Relaxed structures from a DFT study of interstitial Cu near the interface of SiO2 on Si3N4

They can include metastable forms and reference structures, such as a clean host or a free molecule. Learned potentials proposed many of the starting structures, and made any amorphous part.

A periodic cell (CuH11N81O75Si97, charge +2, net moment 1 μB), relaxed in r2SCAN:
265
Lattice="11.3 0 0 0 11.3 0 0.0291 0.0511 25.4063" pbc="T T T"
Cu 0.069 4.753 0.088
O 6.287 10.142 0.123
Si 6.88 8.634 0.237
N 1.712 6.405 0.286
Si 3.22 9.724 0.285
O 10.539 10.61 0.298
O 9.034 5.904 0.358
N 10.714 7.888 0.41
Si 9.585 2.175 0.643
O 11.084 2.89 0.842
O 5.006 5.917 0.766
N 4.179 8.347 0.802
N 1.682 9.245 0.859
Si 1.192 1.931 1.01
Si 6.139 4.799 1.071
N 3.766 11.143 1.076
N 8.32 3.081 1.28
Si 3.502 3.821 1.287
Si 5.502 10.915 1.268
Si 9.965 6.708 1.423
N 6.262 1.04 1.61
O 2.56 2.535 1.6
N 5.099 3.515 1.717
N 9.245 0.835 1.801
N 6.625 7.963 1.82
N 11.188 5.509 1.945
Si 10.615 11.11 1.874
Si 1.569 6.162 1.966
Si 7.766 1.584 2.083
N 0.666 0.875 2.198
N 2.717 4.952 2.296
N 7.13 5.285 2.413
Si 5.027 8.413 2.367
Si 1.308 9.195 2.558
Si 5.516 2.155 2.723
Si 8.041 3.886 2.79
N 10.983 9.757 2.836
N 5.203 10.053 2.786
N 9.142 7.137 2.907
Si 3.756 11.015 2.877
Si 7.38 6.931 2.956
H 10.263 9.06 2.991
N 1.478 7.539 3.052
N 7.078 2.549 3.403
Si 10.977 4.605 3.457
H 3.654 6.848 3.464
N 2.379 10.179 3.495
N 4.297 1.267 3.617
N 0.883 3.421 3.688
N 9.492 3.845 3.726
N 4.409 7.479 3.682
Si 0.704 1.688 3.822
Si 2.394 4.234 3.829
H 9.717 1.865 4.089
N 10.457 1.267 4.42
Si 9.659 6.727 4.546
N 11.168 5.997 4.579
N 6.829 7.366 4.586
N 2.424 5.663 4.703
Si 1.357 6.917 4.719
N 1.954 1.137 4.885
N 3.432 3.518 4.974
Si 3.523 1.854 5.104
N 8.455 5.555 5.121
Si 1.888 10.707 5.091
H 7.406 2.457 5.212
Si 5.241 7.195 5.162
Si 9.031 4.008 5.457
N 0.322 10.397 5.652
Si 10.276 0.299 5.768
Si 7.793 6.845 5.939
N 9.278 7.775 5.853
N 8.065 2.703 5.957
Si 3.304 4.98 5.954
N 4.865 5.657 6.015
N 1.847 7.694 6.198
N 3.075 10.137 6.219
N 8.915 10.678 6.27
H 10.879 4.979 6.376
H 5.552 10.66 6.4
N 10.192 4.284 6.642
N 5.06 8.259 6.556
N 4.176 1.527 6.672
Si 3.347 8.523 6.794
Si 9.299 9.085 6.904
Si 4.287 11.124 6.964
N 10.748 0.859 7.284
N 2.263 5.162 7.352
Si 5.789 5.261 7.441
N 7.002 6.545 7.402
Si 0.363 10.636 7.365
Si 7.465 2.481 7.554
N 6.059 3.537 7.639
Si 1.812 6.788 7.74
N 7.698 9.154 7.742
Si 7.979 10.896 7.754
N 6.793 0.864 7.91
Si 6.335 8.129 7.878
N 10.762 9.29 7.945
N 1.633 0.202 8.138
Si 4.671 2.543 8.089
N 0.577 3.158 8.27
Si 10.242 3.796 8.254
N 3.159 7.684 8.316
Si 0.53 1.487 8.408
N 8.924 2.711 8.501
Si 1.957 4.066 8.634
N 4.216 10.835 8.686
N 4.89 5.541 8.847
N 3.26 3.084 8.873
N 0.569 6.949 8.93
Si 5.661 0.364 9.24
N 8.881 11.172 9.188
Si 0.234 8.606 9.305
Si 2.596 10.965 9.437
Si 4.292 7.014 9.456
N 5.611 8.145 9.471
Si 9.396 1.472 9.605
N 10.207 4.865 9.584
H 5.246 4.973 9.609
N 5.094 1.855 9.702
N 1.696 9.539 9.863
N 11.086 1.272 9.964
H 9.363 4.833 10.139
N 1.703 4.835 10.158
Si 0.236 5.742 10.21
N 6.472 10.64 10.288
Si 3.567 2.298 10.424
N 2.41 0.994 10.66
Si 8.053 11.176 10.687
N 10.897 8.69 10.889
Si 5.861 9.142 10.86
N 8.429 1.583 10.99
N 3.852 6.499 11.039
H 8.785 7.059 11.038
Si 0.644 0.866 11.384
Si 2.919 5.022 11.36
Si 1.171 9.212 11.473
N 3.671 3.482 11.707
N 11.155 6.258 11.836
Si 9.958 7.549 11.774
O 7.041 8.746 11.934
N 4.456 9.189 11.911
N 8.707 10.757 12.236
Si 3.759 7.648 12.328
N 0.948 10.681 12.274
N 2.026 8.01 12.398
Si 9.078 1.174 12.505
N 10.781 1.607 12.595
O 2.215 5.41 12.781
O 5.607 4.757 12.929
Si 1.139 6.613 12.942
Si 7.434 9.945 13.013
N 6.088 11.076 13.03
Si 4.537 3.55 13.258
N 9.612 8.172 13.327
Si 4.606 10.265 13.322
H 10.191 8.981 13.533
O 3.257 11.151 13.52
O 5.415 2.254 13.588
O 8.046 1.639 13.69
N 4.65 7.067 13.757
Si 1.699 10.759 13.807
Si 6.008 5.975 13.921
O 7.457 6.763 13.905
Si 6.508 1.154 13.967
Si 0.115 1.902 14.138
O 1.209 3.082 14.172
O 0.827 6.882 14.519
Si 8.414 7.954 14.533
O 0.898 0.568 14.63
O 3.608 3.761 14.613
O 1.525 9.427 14.672
N 7.567 9.453 14.658
N 4.841 9.565 14.904
O 10.263 2.215 15.206
O 6.18 5.175 15.334
Si 4.511 7.935 15.251
Si 2.254 3.298 15.409
O 6.385 0.541 15.48
Si 1.526 8.023 15.46
Si 6.284 10.2 15.642
O 3.044 7.632 15.842
O 9.128 7.788 15.97
O 2.434 1.879 16.23
O 5.638 7.427 16.331
O 1.524 4.365 16.446
Si 6.332 5.995 16.717
Si 10.243 2.008 16.804
O 10.507 5.804 16.831
O 0.801 8.25 16.878
O 8.755 1.554 17.169
Si 9.307 6.804 17.236
O 0.088 0.975 17.263
O 7.829 6.116 17.334
O 6.169 9.97 17.255
Si 1.694 0.909 17.357
Si 0.213 4.672 17.392
O 1.976 10.586 17.468
O 10.581 3.376 17.567
O 5.472 5.177 17.776
Si 1.21 9.273 18.079
O 4.686 2.808 18.335
Si 7.971 1.81 18.546
O 7.277 3.274 18.585
Si 5.84 10.782 18.622
O 6.842 0.715 18.736
O 2.264 1.589 18.722
Si 5.797 3.925 18.723
O 9.673 7.523 18.663
O 11.092 9.737 18.723
O 4.382 0.173 18.753
O 0.614 5.115 18.89
Si 3.835 1.66 19.096
O 2.076 8.41 19.183
Si 9.983 8.87 19.525
O 9.043 1.546 19.728
O 8.571 9.611 19.773
O 6.031 9.849 19.946
O 5.703 4.592 20.195
O 3.835 6.577 20.194
Si 0.74 4.987 20.483
Si 2.5 7.483 20.454
O 3.943 2.145 20.643
O 1.811 3.803 20.757
Si 7.375 9.859 20.85
O 1.324 6.442 20.946
O 10.618 8.774 21.038
Si 4.826 5.624 21.068
Si 8.949 1.015 21.247
O 10.656 4.562 21.299
Si 3.15 3.261 21.478
O 7.663 11.336 21.514
O 10.236 0.108 21.625
O 2.881 8.469 21.701
O 3.948 4.588 21.985
O 5.788 6.534 21.98
O 7.297 8.711 22.006
O 8.931 2.435 22.067
Si 10.834 9.989 22.111
Si 10.05 3.548 22.435
O 1.11 10.291 22.382
O 2.715 2.462 22.805
Si 6.827 7.402 22.845
Si 2.186 9.22 22.933
O 11.284 2.637 22.959
O 8.104 6.457 23.249
O 10.116 9.473 23.475
Si 1.414 2.811 23.627
O 9.455 4.349 23.761
O 1.277 8.139 23.762
O 1.382 4.535 23.864
O 3.681 6.567 23.995
O 3.221 9.82 24.047
Si 8.341 5.362 24.419
N 6.148 7.778 24.385
Si 2.6 5.481 24.537
H 9.492 1.77 24.67
O 1.496 1.757 24.855
O 6.947 4.752 25.012
O 3.416 4.225 25.135
Si 4.737 7.176 25.117
Si 9.961 9.304 25.057
Si 1.063 8.001 25.344
O 8.458 8.913 25.394

A periodic cell (CuH11N81O75Si97, charge +3), relaxed in r2SCAN:
265
Lattice="11.3 0 0 0 11.3 0 0.0291 0.0511 25.4063" pbc="T T T"
O 8.436 8.86 0.008
Cu 0.05 4.74 0.069
O 6.289 10.133 0.124
Si 6.886 8.627 0.235
N 1.727 6.407 0.286
Si 3.221 9.719 0.283
O 10.549 10.602 0.299
O 9.016 5.908 0.369
N 10.719 7.883 0.414
Si 9.591 2.161 0.637
O 5.006 5.916 0.776
N 4.183 8.343 0.804
O 11.084 2.879 0.857
N 1.685 9.239 0.861
Si 1.194 1.926 1.011
Si 6.134 4.792 1.07
N 3.767 11.136 1.081
N 8.322 3.064 1.272
Si 3.502 3.814 1.288
Si 5.503 10.906 1.266
Si 9.97 6.7 1.417
N 6.261 1.031 1.611
O 2.559 2.531 1.612
N 5.099 3.509 1.723
N 9.25 0.823 1.807
N 6.63 7.958 1.827
N 11.191 5.504 1.94
Si 10.621 11.099 1.871
Si 1.573 6.154 1.957
Si 7.768 1.567 2.076
N 0.67 0.868 2.204
N 2.721 4.949 2.3
N 7.13 5.271 2.419
Si 5.03 8.406 2.363
Si 1.312 9.187 2.555
Si 5.519 2.147 2.721
Si 8.041 3.869 2.772
N 10.987 9.751 2.843
N 5.204 10.044 2.79
Si 7.386 6.917 2.945
N 9.145 7.118 2.918
Si 3.759 11.008 2.876
H 10.268 9.05 2.978
N 1.484 7.531 3.052
N 7.084 2.535 3.402
Si 10.978 4.605 3.446
H 3.668 6.83 3.454
N 2.382 10.171 3.498
N 4.3 1.26 3.622
N 0.882 3.421 3.696
N 9.486 3.852 3.72
N 4.417 7.466 3.683
Si 0.708 1.688 3.817
Si 2.395 4.231 3.828
H 9.703 1.815 4.042
N 10.46 1.276 4.427
N 11.174 5.991 4.585
Si 9.671 6.729 4.552
N 6.84 7.316 4.598
N 2.429 5.658 4.71
Si 1.363 6.912 4.711
N 1.952 1.134 4.889
N 3.429 3.511 4.982
Si 3.525 1.847 5.101
Si 1.888 10.705 5.083
H 7.401 2.442 5.204
N 8.494 5.545 5.187
Si 5.241 7.165 5.159
Si 9.04 3.969 5.44
N 0.322 10.394 5.654
Si 10.277 0.296 5.76
N 9.279 7.782 5.858
N 8.057 2.688 5.957
Si 3.3 4.969 5.957
N 4.862 5.647 6.028
Si 7.804 6.842 5.965
N 1.846 7.692 6.198
N 3.073 10.137 6.224
H 10.918 4.919 6.342
N 8.916 10.682 6.279
H 5.551 10.637 6.427
N 10.221 4.238 6.623
N 5.055 8.235 6.559
N 4.179 1.52 6.676
Si 3.339 8.524 6.787
Si 9.3 9.09 6.909
Si 4.283 11.121 6.973
N 10.752 0.863 7.275
N 2.256 5.163 7.356
N 7.002 6.543 7.421
Si 0.368 10.637 7.361
Si 5.787 5.256 7.454
Si 7.455 2.48 7.553
N 6.053 3.533 7.644
Si 1.805 6.79 7.736
N 7.698 9.155 7.748
Si 7.976 10.895 7.757
N 6.794 0.862 7.922
Si 6.339 8.125 7.894
N 10.758 9.302 7.954
N 1.628 0.202 8.148
Si 4.662 2.54 8.091
N 0.56 3.165 8.285
Si 10.226 3.804 8.259
N 3.156 7.691 8.319
Si 0.522 1.484 8.409
N 8.913 2.72 8.503
Si 1.955 4.074 8.642
N 4.211 10.834 8.695
N 3.248 3.08 8.875
N 4.882 5.541 8.854
N 0.565 6.954 8.928
N 8.876 11.183 9.196
Si 5.654 0.364 9.251
Si 0.23 8.608 9.307
Si 2.597 10.971 9.444
Si 4.289 7.014 9.465
N 5.608 8.145 9.478
Si 9.384 1.489 9.616
N 10.192 4.885 9.575
H 5.226 4.968 9.619
N 5.086 1.857 9.706
N 1.698 9.535 9.863
N 11.079 1.279 9.964
H 9.341 4.869 10.122
N 1.691 4.837 10.162
Si 0.228 5.751 10.21
N 6.47 10.639 10.292
Si 3.562 2.303 10.432
N 2.4 0.999 10.666
Si 8.045 11.182 10.703
N 10.901 8.692 10.895
Si 5.86 9.142 10.87
N 8.42 1.589 10.999
N 3.84 6.499 11.043
H 8.778 7.075 11.038
Si 0.638 0.872 11.396
Si 2.909 5.021 11.369
Si 1.175 9.209 11.482
N 3.663 3.485 11.711
N 11.149 6.27 11.832
Si 9.947 7.558 11.784
O 7.042 8.748 11.938
N 4.452 9.187 11.914
N 8.703 10.763 12.246
Si 3.758 7.647 12.336
N 0.954 10.684 12.271
N 2.024 8.007 12.4
Si 9.074 1.181 12.518
N 10.779 1.612 12.596
O 2.202 5.409 12.786
O 5.598 4.758 12.931
Si 1.132 6.614 12.951
Si 7.432 9.944 13.024
N 6.085 11.075 13.033
Si 4.53 3.551 13.27
N 9.605 8.177 13.335
Si 4.604 10.264 13.327
O 3.253 11.145 13.526
O 5.405 2.25 13.585
H 10.208 8.962 13.567
O 8.037 1.644 13.694
N 4.65 7.068 13.76
Si 1.695 10.759 13.819
Si 6.009 5.97 13.927
O 7.453 6.766 13.9
Si 6.5 1.156 13.974
Si 0.11 1.907 14.148
O 1.206 3.082 14.177
O 0.813 6.886 14.521
Si 8.409 7.947 14.545
O 0.887 0.566 14.627
O 3.601 3.763 14.618
O 1.514 9.42 14.666
N 7.555 9.448 14.666
N 4.844 9.558 14.905
O 10.251 2.21 15.207
O 6.184 5.172 15.336
Si 4.506 7.926 15.263
Si 2.248 3.297 15.421
O 6.377 0.539 15.483
Si 1.514 8.024 15.47
Si 6.28 10.202 15.662
O 3.036 7.63 15.839
O 9.127 7.784 15.975
O 2.428 1.873 16.23
O 5.636 7.42 16.332
O 1.52 4.365 16.453
Si 6.332 5.988 16.726
Si 10.234 2.006 16.809
O 10.508 5.806 16.835
O 0.792 8.254 16.883
O 8.747 1.548 17.174
Si 9.307 6.802 17.247
O 0.083 0.975 17.259
O 7.828 6.116 17.337
O 6.156 9.967 17.266
Si 1.689 0.907 17.365
Si 0.207 4.671 17.403
O 1.972 10.584 17.468
O 10.572 3.376 17.564
O 5.465 5.17 17.775
Si 1.205 9.276 18.089
O 4.68 2.803 18.334
Si 7.965 1.807 18.554
O 7.27 3.272 18.584
Si 5.831 10.781 18.639
O 6.836 0.712 18.739
O 2.258 1.59 18.726
Si 5.79 3.919 18.727
O 9.67 7.526 18.668
O 11.087 9.741 18.727
O 4.373 0.169 18.761
O 0.606 5.11 18.899
Si 3.829 1.658 19.102
O 2.072 8.408 19.184
Si 9.979 8.873 19.532
O 9.036 1.547 19.736
O 8.566 9.611 19.779
O 6.027 9.846 19.958
O 5.695 4.588 20.197
O 3.833 6.576 20.196
Si 0.737 4.986 20.493
Si 2.498 7.481 20.456
O 3.942 2.146 20.646
O 1.808 3.8 20.766
Si 7.373 9.858 20.86
O 1.323 6.442 20.951
O 10.618 8.776 21.042
Si 4.823 5.622 21.071
Si 8.944 1.016 21.255
O 10.655 4.563 21.312
Si 3.149 3.261 21.483
O 7.659 11.336 21.523
O 10.232 0.11 21.633
O 2.88 8.471 21.701
O 3.945 4.588 21.992
O 5.788 6.53 21.982
O 7.3 8.709 22.015
O 8.928 2.436 22.077
Si 10.832 9.991 22.114
Si 10.05 3.545 22.444
O 1.108 10.295 22.39
O 2.718 2.456 22.809
Si 6.83 7.395 22.843
Si 2.186 9.222 22.93
O 11.282 2.632 22.969
O 8.105 6.447 23.251
O 10.113 9.468 23.476
Si 1.416 2.807 23.627
O 9.462 4.343 23.78
O 1.278 8.138 23.762
O 1.386 4.532 23.863
O 3.687 6.56 23.996
O 3.222 9.817 24.049
Si 8.339 5.356 24.422
N 6.155 7.767 24.39
Si 2.603 5.474 24.533
H 9.504 1.748 24.668
O 1.501 1.755 24.86
O 6.945 4.744 25.017
O 3.419 4.221 25.139
Si 4.74 7.169 25.116
Si 9.965 9.299 25.056
Si 1.068 7.995 25.34

A periodic cell (CuH11N81O75Si97, charge +4, net moment 1 μB), relaxed in r2SCAN:
265
Lattice="11.3 0 0 0 11.3 0 0.0291 0.0511 25.4063" pbc="T T T"
O 8.434 8.88 0.02
O 6.274 10.14 0.11
Cu 0.207 4.792 0.154
Si 6.883 8.641 0.229
N 1.644 6.343 0.253
Si 3.219 9.721 0.269
O 10.551 10.617 0.287
O 9.06 5.88 0.358
N 10.707 7.897 0.41
Si 9.599 2.21 0.624
O 11.106 2.952 0.829
O 5.006 5.92 0.769
N 4.171 8.341 0.803
N 1.685 9.217 0.849
Si 1.201 1.941 0.995
Si 6.148 4.807 1.063
N 3.758 11.143 1.066
N 8.323 3.097 1.265
Si 3.523 3.832 1.267
Si 5.498 10.922 1.252
Si 9.953 6.723 1.414
N 6.266 1.043 1.598
O 2.565 2.556 1.574
N 5.111 3.523 1.716
N 9.266 0.866 1.788
N 6.626 7.972 1.821
N 11.201 5.527 1.949
Si 10.62 11.123 1.854
Si 1.593 6.183 1.971
Si 7.774 1.592 2.057
N 0.664 0.899 2.189
N 2.734 4.966 2.285
N 7.133 5.292 2.416
Si 5.029 8.423 2.353
Si 1.304 9.204 2.544
Si 5.526 2.158 2.711
Si 8.045 3.89 2.776
N 10.984 9.774 2.829
N 5.199 10.06 2.778
Si 7.382 6.937 2.944
N 9.143 7.137 2.911
Si 3.754 11.022 2.86
H 10.261 9.078 2.971
N 1.487 7.55 3.054
N 7.09 2.549 3.391
H 3.644 6.866 3.449
Si 10.985 4.603 3.456
N 2.375 10.188 3.483
N 4.297 1.275 3.604
N 0.898 3.431 3.682
N 9.496 3.855 3.716
N 4.413 7.477 3.67
Si 0.707 1.699 3.812
Si 2.41 4.242 3.816
H 9.702 1.813 4.037
N 10.464 1.281 4.424
Si 9.66 6.725 4.544
N 11.171 6 4.571
N 6.832 7.356 4.596
N 2.43 5.669 4.701
Si 1.355 6.919 4.711
N 1.955 1.146 4.882
N 3.441 3.523 4.976
Si 3.531 1.853 5.09
N 8.467 5.548 5.147
Si 5.241 7.161 5.129
Si 1.884 10.719 5.072
H 7.412 2.446 5.199
Si 9.04 3.989 5.443
N 0.325 10.397 5.651
Si 10.279 0.303 5.76
Si 7.8 6.842 5.949
N 9.28 7.774 5.855
N 8.067 2.694 5.951
Si 3.292 4.975 5.954
N 4.856 5.672 6.032
N 1.835 7.694 6.201
N 3.076 10.142 6.207
N 8.921 10.677 6.271
H 10.915 4.938 6.355
H 5.549 10.59 6.434
N 10.217 4.255 6.625
N 5.032 8.217 6.57
N 4.192 1.514 6.66
Si 3.303 8.54 6.783
Si 9.312 9.087 6.9
Si 4.285 11.119 6.971
N 10.752 0.861 7.278
N 2.259 5.162 7.352
N 7.003 6.545 7.415
Si 0.366 10.639 7.361
Si 7.466 2.479 7.545
Si 5.794 5.255 7.454
N 6.057 3.535 7.63
Si 1.803 6.78 7.736
N 7.708 9.155 7.747
Si 7.989 10.899 7.753
N 6.797 0.857 7.907
Si 6.379 8.115 7.932
N 10.765 9.296 7.949
N 1.635 0.199 8.141
Si 4.67 2.537 8.082
N 0.57 3.162 8.28
Si 10.234 3.804 8.253
N 3.171 7.685 8.307
Si 0.528 1.484 8.408
N 8.919 2.719 8.5
Si 1.959 4.068 8.642
N 4.216 10.829 8.689
N 4.886 5.541 8.849
N 3.261 3.083 8.865
N 0.579 6.953 8.932
Si 5.663 0.36 9.243
N 8.879 11.184 9.194
Si 0.239 8.61 9.309
Si 2.6 10.97 9.442
Si 4.302 7.008 9.474
N 5.62 8.138 9.488
Si 9.392 1.488 9.614
N 10.201 4.884 9.574
H 5.211 4.952 9.611
N 5.094 1.853 9.693
N 1.718 9.523 9.857
N 11.086 1.275 9.962
H 9.355 4.856 10.127
N 1.7 4.835 10.161
Si 0.234 5.745 10.216
N 6.475 10.638 10.29
Si 3.57 2.301 10.426
N 2.41 1 10.657
Si 8.051 11.184 10.702
N 10.911 8.695 10.893
Si 5.866 9.145 10.877
N 8.427 1.587 10.998
N 3.848 6.498 11.044
H 8.786 7.08 11.035
Si 0.644 0.874 11.396
Si 2.915 5.016 11.371
Si 1.186 9.21 11.479
N 3.672 3.482 11.705
N 11.155 6.269 11.835
Si 9.956 7.561 11.782
O 7.046 8.742 11.941
N 4.456 9.187 11.912
N 8.707 10.761 12.246
Si 3.758 7.647 12.337
N 0.968 10.685 12.267
N 2.03 8.005 12.4
Si 9.083 1.182 12.517
N 10.786 1.611 12.594
O 2.214 5.41 12.787
O 5.598 4.757 12.934
Si 1.138 6.612 12.953
Si 7.438 9.939 13.021
N 6.091 11.071 13.031
Si 4.533 3.546 13.269
N 9.607 8.178 13.336
Si 4.606 10.268 13.314
O 3.261 11.141 13.545
O 5.411 2.244 13.576
H 10.225 8.946 13.584
O 8.044 1.642 13.693
N 4.661 7.071 13.762
Si 1.694 10.759 13.82
Si 6.018 5.96 13.934
O 7.457 6.761 13.901
Si 6.508 1.158 13.97
Si 0.114 1.911 14.148
O 1.215 3.081 14.171
O 0.817 6.885 14.521
Si 8.417 7.935 14.548
O 0.886 0.566 14.626
O 3.608 3.757 14.617
O 1.513 9.418 14.662
N 7.544 9.434 14.667
N 4.863 9.546 14.895
O 10.254 2.218 15.202
O 6.185 5.168 15.343
Si 4.51 7.911 15.273
Si 2.253 3.294 15.421
O 6.38 0.538 15.478
Si 1.51 8.025 15.471
Si 6.29 10.207 15.673
O 3.037 7.64 15.84
O 9.131 7.787 15.977
O 2.427 1.871 16.23
O 5.641 7.415 16.338
O 1.528 4.367 16.446
Si 6.339 5.981 16.737
Si 10.232 2.013 16.806
O 10.518 5.809 16.828
O 0.79 8.256 16.882
O 8.739 1.567 17.162
Si 9.317 6.799 17.248
O 0.076 0.975 17.254
O 7.838 6.111 17.333
O 6.138 9.967 17.267
Si 1.682 0.91 17.366
Si 0.216 4.672 17.397
O 1.969 10.587 17.466
O 10.579 3.379 17.563
O 5.473 5.176 17.793
Si 1.202 9.28 18.088
O 4.673 2.805 18.332
Si 7.961 1.809 18.548
O 7.264 3.272 18.601
Si 5.821 10.786 18.644
O 6.833 0.71 18.725
O 2.248 1.595 18.728
Si 5.783 3.916 18.739
O 9.676 7.522 18.669
O 11.084 9.743 18.726
O 4.364 0.174 18.769
O 0.619 5.114 18.892
Si 3.819 1.664 19.103
O 2.07 8.407 19.179
Si 9.977 8.873 19.528
O 9.038 1.535 19.722
O 8.561 9.606 19.773
O 6.02 9.845 19.956
O 5.669 4.571 20.215
O 3.83 6.575 20.201
Si 2.494 7.482 20.45
Si 0.731 4.99 20.486
O 3.935 2.158 20.647
O 1.795 3.803 20.781
Si 7.369 9.857 20.852
O 1.319 6.444 20.953
O 10.616 8.778 21.04
Si 4.812 5.622 21.083
Si 8.936 1.013 21.242
O 10.645 4.568 21.298
Si 3.141 3.266 21.486
O 7.653 11.333 21.515
O 10.227 0.113 21.631
O 2.878 8.474 21.693
O 3.918 4.603 22.018
O 5.785 6.52 21.997
O 7.295 8.708 22.009
O 8.91 2.437 22.058
Si 10.826 9.995 22.106
Si 10.033 3.545 22.418
O 1.101 10.298 22.393
O 2.714 2.455 22.815
Si 6.833 7.397 22.839
O 11.265 2.621 22.937
Si 2.183 9.224 22.918
O 8.117 6.466 23.255
O 10.108 9.469 23.471
Si 1.39 2.764 23.605
O 1.281 8.128 23.749
O 9.454 4.336 23.759
O 1.363 4.497 23.903
O 3.67 6.589 24.005
O 3.218 9.816 24.04
Si 8.353 5.358 24.408
N 6.157 7.775 24.387
Si 2.623 5.456 24.491
H 9.533 1.786 24.657
O 1.463 1.722 24.846
O 6.953 4.766 25.011
Si 9.957 9.318 25.048
O 3.449 4.227 25.113
Si 4.748 7.178 25.115
Si 1.044 7.996 25.319
